{"formula": "cubic purple plague", "sg": "Fm-3m, #225", "case": "suspended (110)-oriented film, 2.97 nm in thickness,, 14-layer slab at 300 K, current in the [1-10] direction", "xc": "PBEsol on rescaled r²SCAN geometries", "remark": "not checked against measurements", "ballistic-limit G/W [G₀/nm]": 25.4, "specific ballistic conductance G_b/A [×10¹⁵ S/m²]": 0.663, "(G_bal/A)/(G_bal/A)_bulk": 0.925, "ratio of electrical conductivity to that of the bulk for a common constant relaxation time": 0.796}
{"formula": "In–N bond cleavage in InCl₂(H₂O)-NHIn(OH)₂(H₂O) (a cluster model of InN) by HCl in aqueous solution", "case": "3 more waters included explicitly, 1 mol dm⁻³ etchant with its components already associated, metal first takes up the new ligand", "xc": "LC-ωPBE-D3(BJ)/SMD//B3LYP-D4", "remark": "this method missed its lab check; the metal has fewer neighbors than in many solids, so may react far more easily than its film; the metal may hold too few waters; ωB97M-V's barriers on metals are below measured ones; forms with a further bridge, which can be much lower, were left out", "Gibbs energy of activation at 25 °C taken as the largest increase from the reactants or any preceding minimum [kJ/mol]": 67.3, "log10 k (Eyring, per bond, k in s⁻¹, 25 °C, 1 M preassociated etchant)": 1.0}